Calculated properties

| Formula | Symmetry | Case | Theory | Remark | Result |
|---|---|---|---|---|---|
| cubic CrAl12 | Im-3 | - | SevenNet-l3i5 (machine-learned potential) | - | formation energy per atom -0.11 eV atom⁻¹ |
| monoclinic KRuO3 | P2_1/c | (001) in-plane biaxial strain of +1%, no out-of-plane cell relaxation | DFT-r2SCAN | doubtful: two programs disagree under PBEsol | maximum spin magnetic moment on a single atom 0.491 μ_B; strain energy E_s 0.733 meV atom⁻¹ |
| LuSe2 | C2/m | - | HSE03 | - | calculated smallest direct gap 2.108 eV |
| SbVO4 | I41/a | - | DFT-r2SCAN | - | formation energy per atom -2.02 eV atom⁻¹ |
| orthorhombic Ba2ScNbO6 | Amm2 | (010) in-plane biaxial strain of -4.5% | PET-OMat-S (machine-learned potential) | - | mean atomic volume 13.8 Å3/atom |
| cubic Ti3Si | Fm-3m | - | MACE-MPA-0 (machine-learned potential) | - | speed of sound (longitudinal, polycrystalline) 7.098 km/s; transverse elastic wave velocity in the polycrystal 3.247 km/s; θ_D from elastic constants 440.8 K |
| La5AuS8 | I-4 | - | M05-2X | - | calculated smallest direct gap 4.831 eV |
| rhombohedral Hg2Be3Se5 | R3m | - | DFT-r2SCAN | - | CBM effective mass 0.09 m_0 |
| orthorhombic La3LuBiSb3 | Amm2 | (001) in-plane biaxial strain of +1.5% | DFT-HSE06 | - | calculated VBM–CBM gap 0.00 eV |
| Rb3ErV2O8 | P-3m1 | +2.4% biaxial strain in the (11-20) plane, other dimensions held | DFT-PBEsol | not the ground state | net magnetization 0.21 μ_B/atom |
| orthorhombic Hf3Co | Cmcm | - | DFT-PBEsol | - | DOS within ~0.2 eV of E_F 1.216 states/eV per atom |
| NbSn2 | Fddd | on the lattice of WSn2 | DFT-r2SCAN | - | bulk elastic modulus 145 GPa |
| tetragonal Cu2Al5 | I4/mmm | (100) in-plane biaxial strain of -1.5% | SevenNet-0 (machine-learned potential) | - | mean atomic volume 14.9 Å3/atom |
| cubic ZrCo3 | Pm-3m | - | DFT-PBEsol | - | DOS within ~0.2 eV of E_F 1.233 states/eV per atom; ⟨v_F⟩ 2.482 10⁵ m/s; spin polarisation near the Fermi level -68.60 %; VRH shear modulus G 76.65 GPa; Hill Young's modulus E_H 203.2 GPa; C11 258.2 GPa |
| trigonal Rh4NiAg5 | P3m1 | - | r2SCAN+rVV10 | - | DOS within ~0.2 eV of E_F 0.810 states/eV per atom; spin polarisation near the Fermi level -17.65 %; maximum spin magnetic moment on a single atom 0.909 μ_B |
| trigonal Sn3Ge2Si7 | P3m1 | - | HISS+SOC | - | calculated smallest direct gap 0.884 eV |
| tetragonal Ba2CoAgN | P4/mmm | - | DFT-PBEsol | - | bulk elastic modulus 63 GPa |
| hexagonal ZnIn2GeO6 | P-6m2 | - | AM05 | doubtful: it includes the strain energy of another functional's geometry | formation energy per atom -1.40 eV atom⁻¹ |
| orthorhombic Cu2HgSiSe2Te2 | Ama2 | - | DFT-PBEsol | - | relative energy vs. Fmm2 ordering 33.87 meV atom⁻¹ |
| monoclinic ordered CsAl0.5Ga0.5S2 | C2 | - | DFT (LDA) | - | CBM effective mass 0.37 m_0 |
| orthorhombic C2N2O | Cmce | - | HSE06+D3 | - | calculated smallest direct gap 6.535 eV; median optical excitation energy 10.66 eV |
| Tl4SiC4 | P63mc | - | TASK | - | DOS within ~0.4 eV of E_F 0.157 states/eV per atom |
| trigonal BeZn5Te6 | P3m1 | - | DFT-HSE06 | - | calculated smallest direct gap 2.434 eV |
| trigonal Fe6SiN2 | P-31m | under 15 GPa pressure | vdW-DF-cx | - | net magnetization 0.82 μ_B/atom |
| trigonal Sn2TeSe6 | P-31m | fixed Sn2TeS6 cell | DFT-r2SCAN | - | calculated VBM–CBM gap 0.00 eV |
| cubic PbSrCrSnO6 | F-43m | - | DFT-r2SCAN | - | spin polarisation near the Fermi level 100 %; maximum spin magnetic moment on a single atom 2.136 μ_B |
| double perovskite Ba2YSbO6 | Fm-3m | - | DFT-PBEsol | - | mean atomic volume 14.8 Å3/atom |
| tetragonal WPtNi6 | P4/mmm | - | PET-OMat-S (machine-learned potential) | - | bulk elastic modulus 215 GPa |
| Nb5Pb | Cmmm | +3.6% shear strain between [001] and [100] | DFT-r2SCAN | - | DOS within ~0.2 eV of E_F 0.785 states/eV per atom; strain energy E_s 5.562 meV atom⁻¹; τ_shear 2.687 GPa |
| orthorhombic PbCu3S2Se2 | Fmm2 | - | DFT-r2SCAN | - | DOS within ~0.2 eV of E_F 0.527 states/eV per atom |
| PbFI | - | 2D sheet | DFT-r2SCAN | without LO-TO splitting | highest Γ-point phonon frequency 333 1/cm |
| PtNi7 | P-6m2 | +1.5% uniaxial strain along [11-20] | MEAM (force field) | - | mean atomic volume 11.6 Å3/atom |